DFT results

When ordered Al0.75In0.25N (#221) is calculated with GGA-PBE, the a is 4.285 Å. We ran GGA-PBE on Li(Mg) in MgO (#223) (sublattice concentration 1/12) and found that its a is 5.623 Å, its average distance from the impurity site to the 4 nearest atoms is 2.036 Å and its relative change in volume per atom is -0.242 %. When a sheet of Al2PbGeI2 is calculated with GGA-PBE, the a is 4.070 Å and the out-of-plane distance between the outermost atoms is 8.674 Å. When Cl(S) (site 2 of 3) in LiTi3S6 (#164) (sublattice concentration 1/18) is calculated with PBE+D3(BJ), the a is 3.368 Å, the unit-cell edge length c is 17.27 Å, the average distance from the impurity site to the 3 nearest atoms is 2.544 Å and the relative change in volume per atom is 0.980 %. We ran GGA-PBE on a (110) film of ScAg (about 12 Å thick) and found that its a is 3.440 Å, its b-axis lattice constant is 4.865 Å, its mean NN distance is 2.914 Å and its out-of-plane distance between the outermost atoms is 9.656 Å. When A7 Sb is calculated with GGA-PBEsol, the a is 4.325 Å and the unit-cell edge length c is 11.04 Å. Experimentally, it has a = 4.299, c = 11.25 Å (trigonal, hexagonal axes). We ran GGA-PBE on In(Sn) in Cu3Sn (#194) (sublattice concentration 1/6) and found that its a is 5.597 Å, its unit-cell edge length c is 4.314 Å, its average distance from the impurity site to the 12 nearest atoms is 2.781 Å and its relative change in volume per atom is -0.086 %. When Sn5Ge3Si2 (Cm) is calculated with GGA-PBE, the a is 14.40 Å, the b-axis lattice constant is 4.335 Å, the unit-cell edge length c is 10.64 Å and the conventional unit-cell parameter β is 119.4 °. We ran r²SCAN on Si2CGe (R3m) and found that its a is 3.533 Å and its unit-cell edge length c is 17.61 Å. We ran GGA-PBEsol on alpha-cristobalite SiO2 (P41212) and found that its a is 5.014 Å, its crystal density is 2.276 g/cm³, its mean NN distance is 1.630 Å and its shortest interatomic contact is 1.630 Å. Experimentally, it has a = 4.97, c = 6.92 Å (α cristobalite) and a density of 2.26 g/cm³ (cristobalite, X-ray density, phase in fly ash sintered at 1200 C, X-ray diffraction). We ran GGA-PBEsol on C(N) (site 1 of 2) in β-Si3N4 (sublattice concentration 1/16) and found that its a is 7.648 Å, its unit-cell edge length c is 2.929 Å, its average distance from the impurity site to the 3 nearest atoms is 1.803 Å and its relative change in volume per atom is 1.310 %. When LiAgF4 (#14) is calculated with GGA-PBEsol, the a is 5.377 Å, the b-axis lattice constant is 7.389 Å, the unit-cell edge length c is 9.021 Å, the crystal density is 3.945 g/cm³, the mean NN distance is 1.913 Å and the conventional unit-cell parameter β is 116.3 °.